InAsSe (Pnma, No. 62) by HSE06 under pressure (with r2SCAN's cells and pressures) => HSE06 volume deformation potential of the minimum direct band gap 1.41 eV